With PBE0-D3(BJ)/SMD//B3LYP-D4, we obtain for the scission of the Si-N bond of Si(NH2)(OH)2-NH2 (a Si3N4 model cluster) by H2PO4⁻ in aqueous solution (with 3 extra explicit water molecules and 1 M etchant, via an associative route other than the lowest route identified) (remark: this method missed its lab check; ωB97M-V's Si-N barriers are far below those from measured etch rates) a Gibbs energy barrier at 25 °C (largest rise from the reactants or any minimum reached first) of 28.1 kJ/mol.